First-principles data

crystal, case, method, remark, result
the aqueous cleavage of the Ge-Ge bond of Ge(GeH3)2F-GeH3 (a cluster model of germanium) by OH⁻, "3 further explicit waters, etchant at 1 mol/L, associative path", LC-ωPBE-D3(BJ)/SMD//B3LYP-D4, this method missed its lab check; ωB97M-V's barriers for Ge and SiGe are far above those from measured etch rates, ΔG‡ at 25 °C (maximum rise in G from the reactants or any prior minimum) 101.5 kJ/mol; log10 of the reaction rate per bond in 1/s from the Eyring equation at 25 °C with 1 M etchant -5.0
reaction of SiH2F-SiH3 (a silicon cluster model) with H3O⁺ in water that hydrolyzes the Si–Si bond, "associative pathway, 3 additional explicit waters, etchant concentration 1 mol/L", DLPNO-CCSD(T)/CBS//B3LYP-D4 plus ωB97M-V/SMD solvation, "this method missed its lab check; probably too high, as the hydronium must stay beside the bond", ΔG‡ at 25 °C (maximum rise in G from the reactants or any prior minimum) 169.7 kJ/mol; log10 of the reaction rate per bond in 1/s from the Eyring equation at 25 °C with 1 M etchant -16.9
Hf-O bond breaking by H3PO4(aq) in HfO2 modeled as a HfF3-OHf(OH)3 cluster, "3 additional explicit waters, etchant concentration 1 mol/L, via initial coordination of the entering group to the metal", ωB97M-V/C-PCM//B3LYP-D4, "this method missed its lab check; the metal has fewer neighbors than in many solids, so may react far more easily than its film; the metal may hold too few waters; ωB97M-V's barriers on metals are below measured ones; forms with a further bridge, which can be much lower, were left out", ΔG‡ at 25 °C (maximum rise in G from the reactants or any prior minimum) 62.1 kJ/mol; log10 of the reaction rate per bond in 1/s from the Eyring equation at 25 °C with 1 M etchant 1.9
"attack of aqueous HF2⁻, accompanied by NH4⁺, that breaks the Ge–Ge bond of the Ge cluster model Ge(OH)3-GeH3", "with 3 extra water molecules treated explicitly, 1 mol L⁻¹ preassembled etchant, via an associative pathway", r2SCAN-D4/SMD//B3LYP-D4, this method missed its lab check; ωB97M-V's barriers for Ge and SiGe are far above those from measured etch rates, ΔG‡ at 25 °C (maximum rise in G from the reactants or any prior minimum) 139.7 kJ/mol; log10 of the Eyring rate constant per bond (s⁻¹) at 25 °C and 1 M preassociated etchant -11.7
aqueous Si-O scission with F⁻ as the etching species (Si(OH)F2-OSiH3 cluster for SiO2), "associative pathway, 4 additional explicit waters, etchant concentration 1 mol/L", r2SCAN-D4/SMD//B3LYP-D4, this method missed its lab check, ΔG‡ at 25 °C (maximum rise in G from the reactants or any prior minimum) 53.2 kJ/mol; log10 of the reaction rate per bond in 1/s from the Eyring equation at 25 °C with 1 M etchant 3.5
oxidation of the Si-Si bond in the silicon cluster model SiH2(SiH3)-SiH3 by H2O2 in aqueous solution, "stepwise oxidation mechanism, 6 additional explicit waters, etchant concentration 1 mol/L", r2SCAN-D4/SMD//B3LYP-D4, this method missed its lab check, ΔG‡ at 25 °C (maximum rise in G from the reactants or any prior minimum) 78.3 kJ/mol; log10 of the reaction rate per bond in 1/s from the Eyring equation at 25 °C with 1 M etchant -0.9
the aqueous cleavage of the Ti-N bond of TiF3-NHTi(OH)3 (a cluster model of the oxidised surface of a nitride of Ti) by water, "3 further explicit waters, in pure water, hydrolysis", ωB97M-V/C-PCM//B3LYP-D4, "this method missed its lab check; the metal has fewer neighbors than in many solids, so may react far more easily than its film; the metal may hold too few waters; ωB97M-V's barriers on metals are below measured ones; forms with a further bridge, which can be much lower, were left out", ΔG‡ at 25 °C (maximum rise in G from the reactants or any prior minimum) 31.2 kJ/mol; log10 of the per-bond transition state theory rate in s⁻¹ at 25 °C in pure H2O 7.3
"Hf-O bond breaking by acid hydrolysis (H3O⁺, aqueous) in the HfF3-OHf(OH)3 cluster model of HfO2", "1 M etchant, +3 explicit H2O, hydrolytic cleavage", ωB97M-V/C-PCM//B3LYP-D4, "this method missed its lab check; the metal has fewer neighbors than in many solids, so may react far more easily than its film; the metal may hold too few waters; ωB97M-V's barriers on metals are below measured ones; forms with a further bridge, which can be much lower, were left out", ΔG‡ at 25 °C (maximum rise in G from the reactants or any prior minimum) 78.9 kJ/mol; log10 of the reaction rate per bond in 1/s from the Eyring equation at 25 °C with 1 M etchant -1.0
"cleavage of the Si–O bond in Si(CH3)(OH)2-OSiH3, a molecular model of low-k organosilicate glass, by the F⁻ ion in water", "associative pathway, 2 additional explicit waters, etchant concentration 1 mol/L", LC-ωPBE-D3(BJ)/SMD//B3LYP-D4, this method missed its lab check, ΔG‡ at 25 °C (maximum rise in G from the reactants or any prior minimum) 57.7 kJ/mol; log10 of the reaction rate per bond in 1/s from the Eyring equation at 25 °C with 1 M etchant 2.7
the aqueous cleavage of the Ge-O bond of Ge(OH)3-OGe(OH)3 (a cluster model of GeO2) by acid hydrolysis with H3O⁺, "2 further explicit waters, etchant at 1 mol/L, an alternative to the lowest path found, associative path", PBE0-D3(BJ)/SMD//B3LYP-D4, "this method missed its lab check; probably too high, as the hydronium must stay beside the bond", ΔG‡ at 25 °C (maximum rise in G from the reactants or any prior minimum) 54.7 kJ/mol
Si–O bond-breaking reaction between H2O and the organosilicate low-k model compound Si(CH3)(OH)2-OH in the aqueous phase, "+3 explicit H2O, pure H2O, associative, not the lowest path found", r2SCAN-D4/SMD//B3LYP-D4, this method missed its lab check, ΔG‡ at 25 °C (maximum rise in G from the reactants or any prior minimum) 102.0 kJ/mol
the aqueous cleavage of the Si-O bond of Si(OSiH3)F2-OSiH3 (a cluster model of SiO2) by water, "1 further explicit water, in pure water, associative path", ωB97M-V/SMD//B3LYP-D4, this method missed its lab check, ΔG‡ at 25 °C (maximum rise in G from the reactants or any prior minimum) 71.4 kJ/mol; log10 of the per-bond transition state theory rate in s⁻¹ at 25 °C in pure H2O 0.3
Si-O bond scission in Si(OSiH3)(CH3)2-OSiH3 (low-k OSG cluster model) by aqueous HF in the presence of HCl, "direct mechanism without adduct formation, not the lowest-energy route found, 3 extra explicit waters, 1 mol L⁻¹ pre-associated etchant", ωB97M-V/C-PCM//B3LYP-D4, this method missed its lab check, ΔG‡ at 25 °C (maximum rise in G from the reactants or any prior minimum) 83.5 kJ/mol
aqueous reaction of the OH⁻ ion with Ti(OH)3-NHTi(OH)3 (a model cluster for the oxidised surface of titanium nitride) that breaks the Ti–N bond, "1 M etchant, +3 explicit H2O, hydrolytic cleavage", PBE0-D3(BJ)/SMD//B3LYP-D4, "this method missed its lab check; the metal has fewer neighbors than in many solids, so may react far more easily than its film; the metal may hold too few waters; ωB97M-V's barriers on metals are below measured ones; forms with a further bridge, which can be much lower, were left out", ΔG‡ at 25 °C (maximum rise in G from the reactants or any prior minimum) 6.4 kJ/mol; log10 of the reaction rate per bond in 1/s from the Eyring equation at 25 °C with 1 M etchant 11.7
the aqueous cleavage of the Si-Si bond of SiH2(SiH3)-SiH3 (a cluster model of silicon) by F⁻, "6 further explicit waters, etchant at 1 mol/L, associative path", LC-ωPBE-D3(BJ)/SMD//B3LYP-D4, this method missed its lab check, ΔG‡ at 25 °C (maximum rise in G from the reactants or any prior minimum) 116.4 kJ/mol; log10 of the reaction rate per bond in 1/s from the Eyring equation at 25 °C with 1 M etchant -7.6
"attack of HF2⁻, accompanied by NH4⁺, that cleaves the Si–Ge bond of SiH3-GeH3 (a molecular model of SiGe) in water", "1 M pre-complexed etchant, +3 explicit H2O, associative route, alternative to the lowest route found", PBE0-D3(BJ)/SMD//B3LYP-D4, this method missed its lab check; ωB97M-V's barriers for Ge and SiGe are far above those from measured etch rates, ΔG‡ at 25 °C (maximum rise in G from the reactants or any prior minimum) 92.0 kJ/mol